Simulation summary

Ag3Ga5 (space group Amm2, No. 38), in the unit cell of Ag3Al5 by DFT (PBE) (remark: doubtful) -> density of states within about 0.2 eV of the Fermi level 0.357 states/eV per atom